DFT results

crystal; space group; case; theory; remark; result
Ge (germanium); -; carbon substitutional, electrically neutral; DFT (PBEsol); "the host's gap nearly or wholly closes in this functional; sensitive to a small gap between the defect's levels"; radial force constant k_r between C and each of its 4 nearest Ge neighbours 4.7 eV/Å²
loss of one H atom from adsorbed CHNH to the Hf/N-terminated HfN(100) surface, leaving HCN* and H*; -; -; r2SCAN+rVV10//rev-vdW-DF2; "the same calculation in rev-vdW-DF2 missed its lab check; the program warned about an electronic state"; reaction barrier measured from the adsorbed reactant 1.30 eV
CoSi2; Fm-3m; randomly placed interstitial O atoms, 12.1 per 100 lattice sites; LDA on PBEsol geometries; -; N(E_F) 0.27 states/(eV atom)
S at an Al site of the [-111] Σ7 (321) symmetric tilt grain boundary in NiAl with the CsCl structure; -; replacing the most tightly squeezed aluminum atom, one solute atom for every 0.92 nm²; r2SCAN meta-GGA; not checked against measurements; energy change on moving the solute from a substitutional site in bulk NiAl to the segregation site -1.12 eV